DFT results

Ca₂BaSiO₅ (P4̄2m, No. 111) | DFT (r2SCAN) | electron effective mass 0.44 electron masses
Zn2Sn2S3Se (Cm) | vdW-DF3-opt1 | electron effective mass 0.63 electron masses
calcium gallate (Cmcm, No. 63) | DFT (PBEsol) | electron effective mass 0.26 electron masses
SbP₃O₄F₄ (P1, No. 1) | rVV10 (remark: doubtful) | electron effective mass 1.48 electron masses
ordered Hg₀.₅Mg₀.₅S₀.₇₅Se₀.₂₅ (Pmm2, No. 25) | AM05 | electron effective mass 0.13 electron masses
Ga2TeSe (R3m) | r2SCAN+D3(BJ) (remark: doubtful) | electron effective mass 0.14 electron masses
YInSSe (R3m) | SCAN+rVV10 (remark: doubtful) | electron effective mass 0.95 electron masses
ordered Mg₀.₅Cd₀.₅Te₀.₂₅S₀.₇₅ (Cm, No. 8) | DFT (PBEsol) | electron effective mass 0.17 electron masses
SnCdCu₂SSe₃ (Cm, No. 8) | TASK | electron effective mass 0.09 electron masses
NaAlSnTeSe3 (P1) | AM05 | electron effective mass 0.75 electron masses
Al₂CaP₂ (R3̄m, No. 166) | DFT (r2SCAN) | electron effective mass 0.36 electron masses
ordered Sc₁.₅In₀.₅YN₃ (P3m1, No. 156) | DFT (PBEsol) | electron effective mass 0.31 electron masses
K2SnCd2Te4 (C2/m) | DFT (LDA) | electron effective mass 0.26 electron masses
zinc orthovanadate (P1̄, No. 2) | DFT (r2SCAN) | electron effective mass 2.63 electron masses
CaCs₂Se₂ (Ibam, No. 72) | LMBJ | electron effective mass 0.44 electron masses
Sc₂SiGeO₇ (Cm, No. 8) | DFT (r2SCAN) | electron effective mass 2.17 electron masses
AuPS₂ (Pm, No. 6) | r2SCAN+D3(BJ) | electron effective mass 0.35 electron masses
AgCaPO₄ (I4̄, No. 82) | DFT (r2SCAN) | electron effective mass 0.57 electron masses
Li2CdSnTe4 (I-4) | SOGGA11 | electron effective mass 0.63 electron masses
Rb₃ClBr₂ (P3̄m1, No. 164) | DFT (r2SCAN) | electron effective mass 0.40 electron masses
LaSbAs₂O₈ (I4̄, No. 82) | BEEF-vdW | electron effective mass 0.71 electron masses
ordered Sr₀.₅Ca₀.₅HfO₃ (Imm2, No. 44) | DFT (r2SCAN) | electron effective mass 0.67 electron masses
SnSrS₂ (Cm, No. 8) | TASK | electron effective mass 0.23 electron masses
arsenic sulfoiodide (P2₁/m, No. 11) | vdW-DF3-opt1 | electron effective mass 0.24 electron masses